Within HSE06, a neutral Ga antisite on the Ni site (Ga_Ni) in AlGaNiO4 [Imma] (28-atom simulation cell) (remark: not the ground state; doubtful: the moment doesn't fit the electron count, so bands are partly filled on this k-mesh) is found to have a computed largest eigenvalue gap in the neighborhood of the Fermi level of 3.107 eV, a computed E_LUMO − E_HOMO of 0.000 eV, a total spin magnetic moment of the cell of 5.5 μB and a highest spin moment of any atom of 1.658 μB.

A Ni atom occupying a Rh lattice site (Ni_Rh) in Al2RhRu [Fm-3m] (1 out of 8) was studied in AM05 (remark: doubtful), where its DOS within ~0.4 eV of EF equals 0.358 states/eV per atom.

Within optPBE-vdW, a neutral P vacancy (site 5 of 5) in Ga6AlP5As2 [Cm] (42-atom cell) is found to have a total spin magnetic moment of the cell of 0.989 μB and a highest spin moment of any atom of 0.159 μB.

Within HSE06, a neutral vacancy on the Sc sublattice (V_Sc) in Hf3Sc2YN6 [C2/m] (36-atom host supercell, chemical potentials taken from the elemental phases) (remark: doubtful: it includes the strain energy of another functional's geometry) is found to have a formation enthalpy of 3.44 eV.

SnZrS3Se [Pmn2_1] was studied in r2SCAN+D3(BJ)-ATM, where its computed band gap equals 0.36 eV.

Within GW (G0W0 from r2SCAN), a Ca atom occupying a Zn lattice site (Ca_Zn) in chalcopyrite zinc silicon phosphide (1 out of 8) is found to have a computed largest eigenvalue gap in the neighborhood of the Fermi level of 1.920 eV and a computed E_LUMO − E_HOMO of 1.920 eV. In the lab, undoped ZnSiP2 (chalcopyrite, I-42d) shows a band gap of 2.1 eV.

Within r2SCAN, a (100)-oriented surface of NiPt5GeSi2 [I-4m2] (5.8 Å thick film) (remark: doubtful: the cell's symmetry or starting geometry may have kept it from a lower structure) is found to have a mean distance to the closest neighbouring atom of 2.381 Å, a vertical distance between the film's topmost and bottommost nuclei of 4.480 Å and a shortest interatomic distance d_min of 2.318 Å.

Within HSE06, YNa2KCl6 [R-3] is found to have a computed band gap of 6.80 eV.